Simulation summary

transition-state theory on rev-vdW-DF2//r²SCAN+rVV10 gives PH3 adsorbed on a-Al₂O₃ with a surface OH coverage of 7.2 per nm² (1.11 nm² cell, gas at 10 Pa) (remark: not checked against measurements; includes a surface proton's move; one patch of a glass that a learned potential made; the slab has a lower form) a log10 of the equilibrium site occupancy (fraction of sites) by the intact molecule at 250 °C, neglecting reactions of -7.2.
transition-state theory on r²SCAN+rVV10 predicts that (cyclopentadienyl)tris(dimethylamido)hafnium adsorbed on a full inhibitor layer of hexanethiol (bound by HexSH + OH* → C6H13S* + H2O; 4.2 per nm²) on a-HfO₂ with a surface OH coverage of 6.7 per nm² (1.19 nm² cell, gas at 10 Pa) (remark: not checked against measurements; one patch of a glass that a learned potential made; with estimated vibrations) has a log10 of the equilibrium site occupancy (fraction of sites) by the intact molecule at 250 °C, neglecting reactions of -9.4.
transition-state theory on ωB97M-V//r²SCAN+rVV10 gives acetone adsorbed on a-SiO₂ with a surface OH coverage of 4.1 per nm² (1.45 nm² cell, gas at 10 Pa) (remark: not checked against measurements; one patch of a glass that a learned potential made; the slab has a lower form) a log10 of the equilibrium site occupancy (fraction of sites) by the intact molecule at 250 °C, neglecting reactions of -3.0.
transition-state theory on optB88-vdW//r²SCAN+rVV10 gives (cyclopentadienyl)tris(dimethylamido)hafnium adsorbed on a full inhibitor layer of isopropanol (bound by iPrOH → C3H7O* + ½ H2; 4.0 per nm²), less one molecule per cell, on bare (110) face of tungsten (1.48 nm² cell, gas at 10 Pa) (remark: not checked against measurements; with estimated vibrations) a log10 of the equilibrium site occupancy (fraction of sites) by the intact molecule at 250 °C, neglecting reactions of -7.2.